## Y3CuSnS7 in P63, +1% biaxial strain in the (0001) plane
DFT-PBEsol results
total energy per atom referenced to zero strain: 0.928 meV per atom
half-trace of the in-plane stress tensor (compression negative): 0.718 GPa

## hexagonal LaCO3F in P-62m, hexagonal, sheared by +1.2% between the [0001] and [11-20] axes
OFR2 results
total energy per atom referenced to zero strain: 0.228 meV per atom
shear stress τ: 0.466 GPa

## hexagonal InPd2Sr in P6_3/mmc, hexagonal, uniaxial [11-20] strain of -0.5%
PET-OMat-S (machine-learned potential) results
total energy per atom referenced to zero strain: 0.131 meV per atom
σ_uniaxial (tensile > 0): -0.357 GPa

## hexagonal MgBaOPo in P6_3mc, hexagonal, (0001) biaxial strain, ε = +3%
DFT (r2SCAN) results
total energy per atom referenced to zero strain: 13.14 meV per atom
half-trace of the in-plane stress tensor (compression negative): 2.368 GPa